crystal  system  method  remark  base-10 logarithm of the reaction probability per incident gas molecule at 300 °C, if not blocked by the layer
*MoO₂Cl₂ → *MoO₂Cl + *Cl on Mo(110) predosed with oxygen to 6.2 atoms nm⁻²  1.12 nm² cell  harmonic transition-state theory on RPBE//rev-vdW-DF2  the layer rearranges into a higher form than its reference, and a lower one may exist; no saddle, and the path may rise further; may be too fast, as any rise to the separated fragments isn't counted  0.0
reaction Ru(C6H6)(chd)* → Ru(cyclo[CH2CHCHCHCHCH])(C6H6)* + H* on Ru(0001) precovered with 7.5 NH per nm²  1.59 nm² cell, chd: 1,3-cyclohexadiene  harmonic transition-state theory on optB88-vdW//rev-vdW-DF2  the same calculation in rev-vdW-DF2 missed its lab check on clean surfaces' barriers; any barrier to entering the layer is left out; may be too fast, as any rise to the separated fragments isn't counted  -4.0